{"formula": "Ca3MgSn2", "sg": "Ibam", "xc": "r²SCAN", "conduction-band density-of-states effective mass [m₀]": 0.68, "effective density of states in the conduction band at 300 K [per cm³]": 1.4e+19, "gap to the next-higher conduction band [eV]": 0.12, "mh* [m₀]": 0.89, "mdh* [m₀]": 1.7, "effective density of states in the valence band at 300 K [per cm³]": 5.7e+19}
{"formula": "Na3Sr2UO6", "sg": "C2/m, no. 12", "xc": "r²SCAN+U", "conduction-band density-of-states effective mass [m₀]": 4.5, "effective density of states in the conduction band at 300 K [per cm³]": 2.4e+20, "ΔE to next CB (same spin) [eV]": 0.10, "E_CBM(opposite spin) − E_CBM [eV]": 0.23, "mdh* [m₀]": 23, "effective density of states in the valence band at 300 K [per cm³]": 2.7e+21}